[r²SCAN+rVV10] HfCO4 (P-1): formation energy = -2.6 eV/atom
[r²SCAN] NbGe5 (P-1): formation energy = -0.1 eV/atom